KCl (100) (Fm-3m)/BAs (110) (F-43m) was studied in r²SCAN+rVV10, where its work of separation per unit area equals 0.187 J/m^2, its shortest nearest-neighbour distance across the interface equals 3.48 Å and its interface dipole barrier equals -0.204 eV.
CdS (110) (F-43m) on top of MoSe2 (0001) (P63/mmc) was studied in r²SCAN+rVV10 with HSE06 band edges, where its valence-band edge of CdS above that of MoSe2 equals -1.05 eV and its conduction-band edge of CdS above that of MoSe2 equals -0.344 eV.
Within r²SCAN+rVV10, Fm-3m TaC(100) on Fm-3m CaO(100) (remark: this method failed a lab check: work of separation) is found to have a work of separation per unit area of 0.801 J/m^2.
Within r²SCAN+rVV10, bilayer GaS (remark: this method failed a lab check: work of separation) is found to have a separation energy per unit area of 0.240 J/m^2.